Within one-shot HSE06 on r2SCAN+rVV10 orbitals and geometries, a freestanding (101)-oriented tetragonal HfO$_{2}$ (P42/nmc) thin film with a thickness of 5 cation layers (5 adsorbed H$_{2}$O per face per 45 Å² surface unit cell, indices based on a 3.6 × 3.6 × 5.2 Å unit cell) (remark: this method missed its lab check; it may have no barrier to the lower form; some molecules are loosely bound and turn easily; sensitive to the arrangement of H; only metastable; the k-mesh can miss a band edge) is found to have an ionization energy (IE) from the bulk VBM to the mean vacuum level of the two faces of 7.80 eV.

Within DFT (r2SCAN), an O atom (bonded to 1 In and 2 Ga; 3.80 Å from the defect) at an O vacancy holding one H (charge -1; as H on metal; the missing O was bonded to 3 Ga; nearest metals Ga at 2.1 Å, Ga at 2.2 Å, Ga at 2.3 Å, Ga at 3.1 Å and Ga at 3.7 Å) in amorphous InGaO_x (In/Ga = 1/5) (remark: not checked against measurements; a learned potential made the glass; metals trap two of the electrons, and in HSE06 such forms are almost never as stable as charge +1; includes a lasting rearrangement of the glass; without the cell's charged background, about 0.2 eV higher per unit of positive charge; with the core hole its sign may differ) is found to have an O 1s binding energy shift in the initial-state approximation, relative to the O mean in the pristine film of -0.82 eV and an initial-state O 1s core-level binding energy shift relative to the same atom in the defect-free structure of -0.57 eV.

Within hybrid DFT (HSE06), complex of one oxygen vacancy and 2 hydrogen atoms near the a-Al$_{2}$O$_{3}$/a-InGaZnO$_{4}$ interface (distance from interface 1 into the amorphous InGaZnO$_{4}$: 2.4 Å) (remark: one site in one model; a nearby site is lower; a lower state of another sort isn't counted; a lower structure may be missing; the passivant doesn't stay bonded at the defect; includes a wider rearrangement of the stack; not checked against measurements) is found to have an energy change on passivation, atoms exchanged with H$_{2}$ molecules, Fermi level at midgap of amorphous InGaZnO$_{4}$ (negative if exothermic) of -3.54 eV.

Within PBE0-D3(BJ)//ωB97X-D3(BJ), the reaction ZrCl$_{3}$(NCO)(g) → ZrCl$_{2}$(NCO)(g) + Cl(g) (remark: not checked against measurements) is found to have a bond dissociation energy (BDE) at 0 K of 4.92 eV.

Within scalar-relativistic r2SCAN, an isolated pair of neutral Ag and In atoms (lowest electronic state found, positive if the In end is positive) is found to have a dipole moment at a separation of 1.4 Å of 0.59 D, a dipole moment at a separation of 1.5 Å of 0.46 D, a dipole moment at a separation of 1.6 Å of 0.63 D, a dipole moment at a separation of 1.8 Å of 0.43 D, a dipole moment at a separation of 2 Å of 0.39 D and a dipole moment at a separation of 2.2 Å of 0.50 D.

Within rev-vdW-DF2, the dissociation step *CH$_{3}$CH → *CH$_{3}$ + *CH on the (110) facet of W (remark: this method missed its lab check) is found to have a forward activation barrier from the adsorbed reactant of 0.90 eV.

Within HSE06 ΔSCF, an O atom (bonded to 1 Al at 1.77 Å and 2 In at 2.07 to 2.10 Å; 0.3 Å into the InP from the interface) in a stack of Al$_{2}$O$_{3}$ on the In-terminated InP(001) surface (remark: atoms' shifts narrowly missed their lab check; one small model of the interface; includes this model's interface dipole) is found to have an O 1s XPS peak shift towards higher binding energy from the average position inside the amorphous Al$_{2}$O$_{3}$ of -1.27 eV.

Within LAK on r2SCAN geometries, an O atom (bonded to 3 Ga; 3.08 Å from the defect) at an O vacancy holding one H (charge +1; as H on metal; the missing O was bonded to 3 Ga; nearest metals Ga at 1.8 Å, Ga at 2.0 Å, Ga at 2.0 Å, Zn at 3.2 Å and Ga at 3.4 Å) in amorphous GaZnO_x (Ga/Zn = 5/1) (remark: such values missed their lab check; a learned potential made the glass; includes a lasting rearrangement of the glass) is found to have an electric quadrupole coupling constant C_Q of the O-17 nucleus of 5.05 MHz.